Simulation summary

r²SCAN predicts that the (11-20) surface of CaLaPTe [R3m] (10.8 Å film) has a calculated band gap of 0.98 eV.